Calculated properties

Crystal; Symmetry; Case; Functional; Remark; Result
antifluorite Na₂O; -; -; an optimally tuned hybrid (PBE-based); -; "calculated lowest direct band gap minus fundamental band gap from the optimally tuned hybrid 0.00 eV; tuned short-range Fock exchange fraction α 30.7 %; spatial spread of the Wannier orbital on which the hybrid functional is tuned 1.06 Å²"
TlLiS₂; I-42d; -; an optimally tuned hybrid (PBE-based, with a spin-orbit correction); -; calculated lowest direct band gap minus fundamental band gap from the optimally tuned hybrid 0.00 eV
SrCsBr₂Cl; Cmcm; -; an optimally tuned hybrid (PBE-based, with a spin-orbit correction); -; calculated lowest direct band gap minus fundamental band gap from the optimally tuned hybrid 0.00 eV
CdSiN₂; Pna2₁; -; an optimally tuned hybrid (PBE-based, with a spin-orbit correction); -; calculated lowest direct band gap minus fundamental band gap from the optimally tuned hybrid 0.54 eV
Hg₃Cs₂Te₄; Ibam; -; an optimally tuned hybrid (PBE-based, with a spin-orbit correction); -; calculated lowest direct band gap minus fundamental band gap from the optimally tuned hybrid 0.00 eV
HfCuKS₃; Cmcm; -; an optimally tuned hybrid (PBE-based, with a spin-orbit correction); -; calculated lowest direct band gap minus fundamental band gap from the optimally tuned hybrid 0.05 eV
Hg₂SrBaO₄; R-3m; -; an optimally tuned hybrid (PBE-based, with a spin-orbit correction); -; calculated lowest direct band gap minus fundamental band gap from the optimally tuned hybrid 0.01 eV
PbLiOCl; C2/m; -; an optimally tuned hybrid (PBE-based, with a spin-orbit correction); -; calculated lowest direct band gap minus fundamental band gap from the optimally tuned hybrid 0.28 eV
spinel MgLu₂Se₄; -; -; an optimally tuned hybrid (PBE-based, with a spin-orbit correction); -; calculated lowest direct band gap minus fundamental band gap from the optimally tuned hybrid 0.00 eV
NaBa2VO4(O2); I4/mcm; -; an optimally tuned hybrid (PBE-based, with a spin-orbit correction); -; calculated lowest direct band gap minus fundamental band gap from the optimally tuned hybrid 0.04 eV
KF; Fm-3m; -; an optimally tuned hybrid (PBE-based); -; "calculated lowest direct band gap minus fundamental band gap from the optimally tuned hybrid 0.00 eV; tuned short-range Fock exchange fraction α 45.5 %; spatial spread of the Wannier orbital on which the hybrid functional is tuned 0.72 Å²"
PrLi₅O₄; I-4; permittivity: PBEsol; an optimally tuned hybrid (PBE-based, from PBEsol's permittivity); 4f levels left out; "calculated lowest direct band gap minus fundamental band gap from the optimally tuned hybrid 0.31 eV; tuned short-range Fock exchange fraction α 29.3 %; spatial spread of the Wannier orbital on which the hybrid functional is tuned 1.26 Å²"
HgMgRb₂F₆; Fm-3m; -; an optimally tuned hybrid (PBE-based, with a spin-orbit correction); -; calculated lowest direct band gap minus fundamental band gap from the optimally tuned hybrid 0.00 eV
PbLi₂F₆; P-31m; -; an optimally tuned hybrid (PBE-based, with a spin-orbit correction); -; calculated lowest direct band gap minus fundamental band gap from the optimally tuned hybrid 0.27 eV
AgHoSe₂; P3m1; permittivity: PBEsol; an optimally tuned hybrid (PBE-based, from PBEsol's permittivity); 4f levels left out; "calculated lowest direct band gap minus fundamental band gap from the optimally tuned hybrid 0.08 eV; tuned short-range Fock exchange fraction α 36.3 %; spatial spread of the Wannier orbital on which the hybrid functional is tuned 2.58 Å²"
PtCd₂O₄; Pbam; -; an optimally tuned hybrid (PBE-based, with a spin-orbit correction); -; calculated lowest direct band gap minus fundamental band gap from the optimally tuned hybrid 0.10 eV
PdK₂As₂; Cmcm; -; an optimally tuned hybrid (PBE-based, with a spin-orbit correction); -; calculated lowest direct band gap minus fundamental band gap from the optimally tuned hybrid 0.02 eV
SnIn₄TeBr₄; Imm2; -; an optimally tuned hybrid (PBE-based, with a spin-orbit correction); -; calculated lowest direct band gap minus fundamental band gap from the optimally tuned hybrid 0.23 eV
MgZrF6; Fm-3m; -; an optimally tuned hybrid (PBE-based, with a spin-orbit correction); -; calculated lowest direct band gap minus fundamental band gap from the optimally tuned hybrid 0.00 eV
dolomite-type SrMgC₂O₆; -; -; an optimally tuned hybrid (PBE-based, with a spin-orbit correction); -; calculated lowest direct band gap minus fundamental band gap from the optimally tuned hybrid 0.24 eV
LuRbCs₂Cl₆; Fm-3m; -; an optimally tuned hybrid (PBE-based, with a spin-orbit correction); -; calculated lowest direct band gap minus fundamental band gap from the optimally tuned hybrid 0.00 eV
YLiTe₂; Fd-3m; -; an optimally tuned hybrid (PBE-based, with a spin-orbit correction); -; calculated lowest direct band gap minus fundamental band gap from the optimally tuned hybrid 0.00 eV
Mg₂H₁₃B₃; C2; -; an optimally tuned hybrid (PBE-based); -; "calculated lowest direct band gap minus fundamental band gap from the optimally tuned hybrid 0.53 eV; tuned short-range Fock exchange fraction α 53.1 %; spatial spread of the Wannier orbital on which the hybrid functional is tuned 1.28 Å²"
chalcopyrite GaLiTe₂; -; -; an optimally tuned hybrid (PBE-based, with a spin-orbit correction); -; calculated lowest direct band gap minus fundamental band gap from the optimally tuned hybrid 0.15 eV